Compound; Case; Functional; Remark; Result
amorphous phase of In-Ga-Zn-O with 2:3:1 cation stoichiometry; "In atom (neighbours O at 2.12, 2.14, 2.23 and 2.36 Å; H at 2.03 Å; nearest metal Ga at 2.90 Å; 1.84 Å from the defect) at an O vacancy holding one H (charge 0; as H on metal; the missing O was bonded to 1 In and 2 Ga; nearest metals In at 1.8 Å, Ga at 1.9 Å, Ga at 2.4 Å, Zn at 2.8 Å and In at 3.0 Å)"; r2SCAN; "a learned potential made the glass; this form is never the stable one in HSE06"; "s-orbital spin population in the atom's PAW sphere 0.032 electrons; atomic p spin population (PAW sphere) 0.025 electrons; atomic d spin population ρd within the PAW radius 0.010 electrons"
amorphous InGaZnO4 (a-InGaZnO4); "O atom (neighbours Ga at 1.78 Å (which has 3 O), Ga at 1.89 Å (6 O), Zn at 1.95 Å (4 O); 3.06 Å from the defect) at an O vacancy (charge +1; the missing O was bonded to 2 Ga and 1 Zn; nearest metals Ga at 1.7 Å, Ga at 1.8 Å, Zn at 2.0 Å, In at 3.7 Å and Zn at 3.8 Å)"; r2SCAN; "a learned potential made the glass; this form is never the stable one in HSE06"; "s-orbital spin population in the atom's PAW sphere 0.004 electrons; atomic p spin population (PAW sphere) 0.047 electrons"
amorphous In-Ga-Zn oxide (In:Ga:Zn = 1:3:2); "O atom (neighbours Ga at 1.83 Å (which has 4 O), Ga at 1.89 Å (3 O), Ga at 1.91 Å (5 O); 2.71 Å from the defect) at an O vacancy holding one H (charge 0; as H on metal; the missing O was bonded to 3 Ga; nearest metals Ga at 1.7 Å, Ga at 2.0 Å, Ga at 2.1 Å, Ga at 3.4 Å and Ga at 3.6 Å)"; HSE06 on r2SCAN geometries; "a learned potential made the glass; this form is never the stable one in HSE06"; "s-orbital spin population in the atom's PAW sphere 0.005 electrons; atomic p spin population (PAW sphere) 0.033 electrons"
amorphous In-Zn oxide (In:Zn = 1:3); "O atom (neighbours Zn at 1.97 Å (which has 4 O), Zn at 1.99 Å (4 O), Zn at 2.00 Å (4 O), Zn at 2.17 Å (5 O); 2.41 Å from the defect) at interstitial H (charge 0; as H on metal; nearest metals Zn at 1.8 Å, Zn at 1.8 Å, Zn at 2.4 Å, Zn at 3.0 Å and Zn at 3.1 Å)"; LAK on r2SCAN geometries; "a learned potential made the glass; the structure isn't a minimum in HSE06; this form is never the stable one in HSE06"; "s-orbital spin population in the atom's PAW sphere 0.004 electrons; atomic p spin population (PAW sphere) 0.160 electrons"
amorphous Ga2O3 (a-Ga2O3); "Ga atom (neighbours O at 1.84, 1.87 and 1.89 Å; nearest metal Ga at 3.01 Å; 1.67 Å from the defect) with the most spin in its sphere at an O vacancy (charge +1; the missing O was bonded to 3 Ga; nearest metals Ga at 1.7 Å, Ga at 2.1 Å, Ga at 2.4 Å, Ga at 3.2 Å and Ga at 3.4 Å)"; LAK on r2SCAN geometries; "a learned potential made the glass; this form is never the stable one in HSE06"; "s-orbital spin population in the atom's PAW sphere 0.188 electrons; atomic p spin population (PAW sphere) 0.127 electrons; atomic d spin population ρd within the PAW radius -0.005 electrons"
amorphous GaZnO_x (Ga/Zn = 1/5); "O atom (neighbours Zn at 1.91 Å (which has 3 O), Zn at 1.93 Å (3 O), Zn at 2.01 Å (3 O), Zn at 2.03 Å (4 O); 2.99 Å from the defect) at an O vacancy (charge +1; the missing O was bonded to 5 Zn; nearest metals Zn at 2.2 Å, Zn at 2.2 Å, Zn at 2.3 Å, Zn at 2.4 Å and Zn at 2.7 Å)"; LAK on r2SCAN geometries; "a learned potential made the glass; it may ionize in a larger cell; this form is never the stable one in HSE06"; "s-orbital spin population in the atom's PAW sphere 0.009 electrons; atomic p spin population (PAW sphere) 0.042 electrons"
amorphous InZnO_x (In/Zn = 1/2); "O atom (neighbours Zn at 1.91 Å (which has 4 O), In at 2.20 Å (5 O), In at 2.21 Å (6 O), In at 2.26 Å (4 O); 1.77 Å from the defect) at an O vacancy (charge +1; the missing O was bonded to 1 In and 3 Zn; nearest metals Zn at 1.7 Å, In at 1.8 Å, Zn at 2.2 Å, Zn at 2.7 Å and In at 3.2 Å)"; LAK on r2SCAN geometries; "a learned potential made the glass; it may ionize in a larger cell; this form is never the stable one in HSE06"; "s-orbital spin population in the atom's PAW sphere 0.011 electrons; atomic p spin population (PAW sphere) 0.049 electrons"
amorphous InGaO_x (In/Ga = 1/5); "Ga atom (neighbours O at 1.81, 1.82 and 1.84 Å; nearest metal Ga at 2.74 Å; 2.36 Å from the defect) with the most spin in its sphere at an O vacancy (charge +1; the missing O was bonded to 3 Ga; nearest metals Ga at 1.8 Å, Ga at 2.2 Å, Ga at 2.4 Å, Ga at 3.4 Å and Ga at 3.5 Å)"; LAK on r2SCAN geometries; "a learned potential made the glass; this form is never the stable one in HSE06"; "s-orbital spin population in the atom's PAW sphere 0.060 electrons; atomic p spin population (PAW sphere) 0.100 electrons; atomic d spin population ρd within the PAW radius 0.012 electrons"